amorphous 4:1:1 indium-gallium-zinc oxide, hydroxyl's O at interstitial H (charge +1) / r2SCAN with a full core hole (remark: such values missed their lab check; a learned potential made the glass; some sites aren't minima in HSE06; some sites include a lasting rearrangement of the glass) / change in centroid energy of an atom's O K-edge absorption on introducing the defect, averaged over the 6 sites with a first coordination shell of 2 In and 1 Zn 0.99 eV / site-matched ΔE$_c$ of the O K edge relative to the pristine host, averaged over 11 sites bonded to 3 In 0.99 eV